Simulation summary

r2SCAN+D3(BJ) predicts that a freestanding sheet of NbTiSe in #129 (1L nanosheet) has a WF of 4.4 eV.
r2SCAN+SOC gives a (0 0 1)-oriented Sn$_{3}$Au$_{3}$Sr surface in #59 (film thickness 9.5 Å) a WF of 4.4 eV.
BEEF-vdW predicts that the (100) surface of LaGaAl3 in I4mm (10.6 Å film) has a WF of 3.9 eV.
DFT (r2SCAN) gives a (0 1 0)-oriented Co$_{5}$MoTi$_{6}$ surface in #65 (film thickness 18.8 Å) a WF of 4.4 eV.
rev-vdW-DF2 predicts that a (1 0 0)-oriented SnIn$_{2}$Rh$_{2}$ surface in #127 (film thickness 7.1 Å) has a WF of 4.6 eV.
BEEF-vdW gives a (1 0 0)-oriented In$_{2}$Ir$_{2}$La surface in #139 (film thickness 8.6 Å) a WF of 4.1 eV.
DFT (PBEsol) predicts that a (110)-oriented film of Al$_{5}$Ni$_{2}$Pt$_{2}$Rh (thickness ≈ 8 Å, indices referred to the ordered cell, Ir substituted for the outermost Pt) has a WF of 4.8 eV.
r2SCAN+SOC gives a (1 0 0)-oriented ZnLaCa surface in #107 (film thickness 3.6 Å) a WF of 2.9 eV.
hybrid DFT (HSE06) predicts that a (1 1 0)-oriented Al$_{4}$GaFe$_{5}$ surface in #123 (film thickness 4.0 Å) (remark: doubtful) has a WF of 4.4 eV.
DFT (PBEsol) gives the (110) surface of HfZr2NbN4 in P4/mmm (11.2 Å film) a WF of 2.5 eV.
DFT (PBEsol) gives the (001) surface of ScFeGe in I4/mmm (12.5 Å film) a WF of 3.7 eV.
HSE12s gives a (1 1 0)-oriented Au$_{2}$SrGe$_{2}$ surface in #129 (film thickness 4.4 Å) a WF of 3.3 eV.